Mn$_5$Fe$_3$C$_4$ [Amm2, orthorhombic] / r2SCAN meta-GGA / shear modulus: 106 GPa / Young's modulus of elasticity: 239 GPa
NbMo2GaB4 [Pmmm] / a learned potential, on a structure that the potential relaxed and DFT didn't / equilibrium volume V$_0$ from ML force field relaxation only (no DFT relaxation): 10.32 A^3/atom / E$_f$ (MLIP energy and geometry, not DFT-relaxed): -0.494 eV per atom / MLIP energy above competing phases (MLIP-relaxed structure, no DFT relaxation): 49 meV per atom
Cu$_3$ScO$_3$ [P2, monoclinic] / r2SCAN meta-GGA / cell volume per atom: 12.3 A^3/atom
Pd$_2$Te [P$\bar{6}$2m, hexagonal] / r2SCAN meta-GGA / enthalpy of formation: -0.22 eV per atom